DFT results

## W2Ti4C5Si (space group P3m1)
OFR2 results
calculated band gap: 0.00 eV

## Ca₂HFCl₂ (space group P4̄m2)
AM05 results
electron band mass: 0.62 mₑ

## Ca₂Al₂Se₅ (space group Ima2)
DFT-PBEsol results
remark: doubtful
hole effective mass mh* harmonically averaged over directions: 0.522 mₑ

## Ti₄S₅ (space group I4/m)
DFT (LDA) results
DOS near EF (about ±0.2 eV): 0.660 states/eV per atom

## Mg₄S₅O₃ (space group R3)
DFT-PBEsol results
ε(0): 11.7

## SrMgZn2Al2 (space group P-3m1)
MS2 results
DOS near EF (about ±0.2 eV): 0.399 states/eV per atom

## Cu₂MnGeSe₃Te (space group Cm)
LAK results
remark: doubtful: it includes the strain energy of another functional's geometry
heat of formation: -0.42 eV/atom

## InPS₂Se₂ (space group C2)
DFT (LDA) results
heat of formation: -0.35 eV/atom

## In₇PAs₆ (space group R3m), ε = +2% along [112̄0], all other strain components zero
HISS results
calculated minimum vertical band gap: 0.755 eV
energy relative to the unstrained structure: 4.021 meV atom⁻¹
stress along the uniaxial loading direction (positive for tension): 2.304 GPa

## Mn2RhIn (space group F-43m)
r²SCAN+rVV10 results
remark: not the ground state
heat of formation: -0.33 eV/atom

## CuAu-ordered GaAlN₂, [100]–[001] shear strain: +2.25%
DFT-r2SCAN results
remark: without LO-TO splitting
highest Γ-point phonon frequency: 712 cm⁻¹

## Hf₃ZrN₃ (space group R3m)
DFT-HSE06 results
heat of formation: -1.55 eV/atom